{"formula": "As3 Ga1 In3 N1", "sg": "Pmm2, no. 25", "xc": "WC", "lowest optical phonon at the zone centre (negative if imaginary) [cm⁻¹]": 18.79}
{"formula": "t-tellurium", "case": "P = 4.5 GPa", "xc": "PBE+rVV10L", "lowest optical phonon at the zone centre (negative if imaginary) [cm⁻¹]": 79.38}
{"formula": "Be3CaO4", "sg": "I-42m", "xc": "PET-OMat-S (machine-learned potential)", "lowest optical phonon at the zone centre (negative if imaginary) [cm⁻¹]": 226.7}
{"formula": "Ir1 Ni1 Si4", "sg": "P4/mmm, no. 123", "xc": "PET-OMat-S (machine-learned potential)", "lowest optical phonon at the zone centre (negative if imaginary) [cm⁻¹]": 122.4}
{"formula": "wurtzite lithium fluoride", "sg": "P6₃mc, no. 186", "xc": "PBEsol", "lowest optical phonon at the zone centre (negative if imaginary) [cm⁻¹]": 145.3, "mean electronic relative permittivity": 1.905, "long-wavelength refractive index (mean over directions)": 1.380, "birefringence (extraordinary less ordinary index)": 0.005, "expt.": "LiF (Fm-3m): refractive index = 1.327 (at 5000 nm); LiF (phase not stated): electronic permittivity = 1.92 (square of refractive index, labelled sodium D line)"}
{"formula": "half-Heusler TaFeSb", "xc": "PBEsol", "lowest optical phonon at the zone centre (negative if imaginary) [cm⁻¹]": 184.7}
{"formula": "S4 Sn1 Ti1", "case": "two-dimensional (2D) nanosheet, in the unit cell of ZrSnS₄", "xc": "MACE-MPA-0 (machine-learned potential)", "lowest optical phonon at the zone centre (negative if imaginary) [cm⁻¹]": -149.2}
{"formula": "ordered PbSr₀.₅Ca₀.₅Ti₂O₆", "sg": "I4/mmm, no. 139", "xc": "SevenNet-0 (machine-learned potential)", "lowest optical phonon at the zone centre (negative if imaginary) [cm⁻¹]": -152.7}
{"formula": "α-magnesium chloride", "sg": "R3̄m, no. 166", "xc": "rev-vdW-DF2", "lowest optical phonon at the zone centre (negative if imaginary) [cm⁻¹]": 156.5}
{"formula": "lithium aluminum disulfide (LiAlS₂)", "sg": "R3̄m, no. 166", "xc": "PET-OMat-S (machine-learned potential)", "lowest optical phonon at the zone centre (negative if imaginary) [cm⁻¹]": 180.6}
{"formula": "ordered In₀.₄Ga₀.₄Al₀.₂Sb", "sg": "R3m, no. 160", "case": "-0.75% (0001) biaxial strain", "xc": "PBE", "lowest optical phonon at the zone centre (negative if imaginary) [cm⁻¹]": 26.92}
{"formula": "TiTa2Al9", "sg": "Fmmm", "case": "+1.5% biaxial strain in the (001) plane, other dimensions held", "xc": "PET-OMat-S (machine-learned potential)", "lowest optical phonon at the zone centre (negative if imaginary) [cm⁻¹]": 78.99}